Computed values

formula, space group, method, result
orthorhombic LaCo2B6, Immm, r²SCAN, ρ × λ (worst axis) 56.5 ×10⁻¹⁶ Ω m²
tetragonal LaCuAl5, P4/mmm, r²SCAN, ρ × λ (worst axis) 20.3 ×10⁻¹⁶ Ω m²
monoclinic Sc8NiSn2, C2/m, r²SCAN, ρ × λ (worst axis) 33.6 ×10⁻¹⁶ Ω m²; spin polarization of the current -16 %
Tl3Mn2ScTe6, C2/m, r2SCAN+rVV10, ρ × λ (worst axis) 45.3 ×10⁻¹⁶ Ω m²; spin polarization of the current 42 %
ZnInSb, Pnma, r2SCAN+rVV10, ρ × λ (worst axis) 217 ×10⁻¹⁶ Ω m²
tetragonal ZrRh5Ga4, P4/mmm, r²SCAN, ρ × λ (worst axis) 26.9 ×10⁻¹⁶ Ω m²
monoclinic Ca12P5N2, C2/m, r2SCAN+rVV10, ρ × λ (worst axis) 167 ×10⁻¹⁶ Ω m²; spin polarization of the current 56 %
monoclinic YMg9Au3, C2/m, r²SCAN, ρ × λ (worst axis) 15.8 ×10⁻¹⁶ Ω m²
orthorhombic VMn2Rh3, Pmmm, r²SCAN, ρ × λ (worst axis) 24.4 ×10⁻¹⁶ Ω m²; spin polarization of the current -3 %
orthorhombic Lu4Ni13C4, Cmmm, r²SCAN, ρ × λ (worst axis) 28.2 ×10⁻¹⁶ Ω m²
monoclinic Pd2CuAu4, C2/m, r²SCAN, ρ × λ (worst axis) 14.9 ×10⁻¹⁶ Ω m²
tetragonal LaAgAl3, I-4m2, r²SCAN, ρ × λ (worst axis) 25.1 ×10⁻¹⁶ Ω m²
orthorhombic Mg3CuGa2, Ibam, r²SCAN, ρ × λ (worst axis) 23.2 ×10⁻¹⁶ Ω m²
orthorhombic Ca4Cu3Ga, Pmm2, r²SCAN, ρ × λ (worst axis) 28.0 ×10⁻¹⁶ Ω m²
orthorhombic Mg5Pt6Au, Immm, r²SCAN, ρ × λ (worst axis) 15.5 ×10⁻¹⁶ Ω m²
Sr4HgTl3, I4/mmm, r²SCAN, ρ × λ (worst axis) 18.5 ×10⁻¹⁶ Ω m²
Mo12AlGe3, Pmmm, r²SCAN, ρ × λ (worst axis) 12.1 ×10⁻¹⁶ Ω m²
SrNi10P6, Cmce, r²SCAN, ρ × λ (worst axis) 37.2 ×10⁻¹⁶ Ω m²
tetragonal CaZrIr2, P4/mmm, r²SCAN, ρ × λ (worst axis) 17.5 ×10⁻¹⁶ Ω m²
orthorhombic MnRhPtCu, Pmmm, r²SCAN, ρ × λ (worst axis) 15.3 ×10⁻¹⁶ Ω m²
monoclinic Zr6Mn7, C2/m, r²SCAN, ρ × λ (worst axis) 27.1 ×10⁻¹⁶ Ω m²; spin polarization of the current 3 %
monoclinic TiAu4Al, C2/m, r²SCAN, ρ × λ (worst axis) 65.8 ×10⁻¹⁶ Ω m²
tetragonal La2HfIr4Ge3, P-4m2, r²SCAN, ρ × λ (worst axis) 38.2 ×10⁻¹⁶ Ω m²
tetragonal Mg2RhAu, P4/mmm, r²SCAN, ρ × λ (worst axis) 16.7 ×10⁻¹⁶ Ω m²